Calculated properties

At the r2SCAN+rVV10 with HSE06 band edges level, P63/mcm Ta5N6(0001) on P21/c La2Si2O7(001) (remark: this method failed a lab check: a barrier's change between two metals on one substrate) shows a barrier height Φ<sub>Bn</sub> of 2.95 eV and a barrier height Φ<sub>Bp</sub> of 4.00 eV.
According to DFT (r2SCAN), CoSn<sub>2</sub> deposited on AlN (10-10) has an interface energy of 2.03 J m-2.
In experiments on Au on SiO2 (amorphous), the Schottky barrier for electrons is 4.1 eV (film, zero oxide field, internal photoemission). According to r2SCAN+rVV10 with HSE06 band edges, Au(111) on SiO2(001) (α-cristobalite structure) has a barrier height Φ<sub>Bn</sub> of 3.84 eV.
According to r2SCAN+rVV10 with HSE06 band edges, the cubic ZnSe<sub>2</sub> (100)/tetragonal CdZnTe<sub>2</sub> (001) [zincblende (100)] heterointerface has a VBO (ZnSe<sub>2</sub> − CdZnTe<sub>2</sub>) of -0.24 eV and a CBO (ZnSe<sub>2</sub> − CdZnTe<sub>2</sub>) of -0.12 eV.